optB88-vdW//rev-vdW-DF2 gives Zn(C2H5)2(ads) → Zn(C2H5)(ads) + C2H5(ads) on Ir(111) (remark: this method puts whole depositions too far uphill) a reaction energy at infinite separation of the adsorbed species of -0.82 eV.

optB88-vdW//r²SCAN+rVV10 gives the reaction [CHO2]* + MoCl5 → Cl* + [CHO2]MoCl4* at a full inhibitor layer of HCOOH (bound by HCOOH + OH* → CHO2* + H2O; 4.5 per nm²) on amorphous Al2O3 film surface with an areal OH density of 7.2/nm² (surface cell area 1.11 nm²) (remark: not checked against measurements; in the adsorbed product the ligand only bridges to the surface; one patch of a glass that a learned potential made; the slab has a lower form) an adsorbed-product state energy with respect to the isolated reactants of -0.62 eV.

HSE06-D3(BJ)//r²SCAN+rVV10 predicts that the reaction RuO4 → RuO4* (in which the surface's Si-N bond parts) on amorphous Si3N4 with 4.3 NH2 and 4.3 NH per nm² (1.16 nm² cell) (remark: not checked against measurements; its edge-sharing tetrahedra may be unusually reactive; its electronic state is in doubt; one patch of a glass that a learned potential made; the slab has a lower form) has an energy of the adsorbed products relative to the separated reactants, with surface annealing of -1.99 eV.

ωB97M-V//r²SCAN+rVV10 predicts that the etch step *Ga + *OH + HI(g) → *Ga-I + H2O(g) (HI turning OH into H2O) on GaN(0001) with OH (θ = 0.75) and H2O (θ = 0.25) coadsorbed on separate surface Ga atoms (1.05 nm² supercell) (remark: not checked against measurements; the polar slab has an unscreened field; the surface is metastable, as it has a lower form) has a ΔE_r from isolated reactants to desorbed products of -0.67 eV.

RPBE//rev-vdW-DF2 predicts that AlClI3(a) → AlI3(a) + Cl(a) on NiAl(110)-Al/Ni (remark: this method puts whole depositions too far uphill; an adsorbate has partly split) has a reaction energy at infinite separation of the adsorbed species of 0.32 eV.

rev-vdW-DF2 gives the reaction CH3CH(CH3)OH* → CH3C(CH3)OH* + H* on Ru(0001) (remark: not checked against measurements) a reaction energy at infinite separation of the adsorbed species of -0.14 eV.

r²SCAN+rVV10//rev-vdW-DF2 predicts that CHCCHCCH(ads) → CHCCH(ads) + CHC(ads) on Mo(110) (remark: not checked against measurements) has a reaction energy at infinite separation of the adsorbed species of -0.46 eV.

HSE06-D3(BJ)//r²SCAN+rVV10 with a CCSD(T) cluster correction gives the reaction SiCl2(g) → SiCl2* (addition to dangling bonds; the Si atom bridges the two sites) at the two atoms of the upper terrace's last dimer (bare Si and bare Si) on 2×1-reconstructed Si(001) with rebonded SB steps, otherwise H-terminated (4.73 nm² supercell) (remark: not checked against measurements) an E(product) − E(separated reactants) of -2.56 eV.

optB88-vdW//rev-vdW-DF2 predicts that *MoO(NH3) → *Mo(NH2)(OH) on β-Mo2N(001) (Mo/N termination) (remark: this method puts whole depositions too far uphill; the program warned about an electronic state) has a reaction energy at infinite separation of the adsorbed species of -0.47 eV.

rev-vdW-DF2 gives AlH3I(a) → AlH2I(a) + H(a) on Al3Sc(111)-Al/Sc (remark: this method puts whole depositions too far uphill; a pose with a barely broken bond is lower) a reaction energy at infinite separation of the adsorbed species of -0.76 eV.

optB88-vdW//rev-vdW-DF2 predicts that loss of one O atom from adsorbed OSiO to the surface, forming SiO* and O*, on Si-terminated TiSi2 (C54) (111) (remark: not checked against measurements) has a reaction energy at infinite separation of the adsorbed species of 0.17 eV.

RPBE//rev-vdW-DF2 predicts that the reaction Ta(HN(CH3)2)(N(CH3)2)2N* → Ta(N(CH3)2)2N* + HN(CH3)2* on N-terminated ε-TaN(10-11) (remark: this method puts whole depositions too far uphill) has a reaction energy at infinite separation of the adsorbed species of -1.32 eV.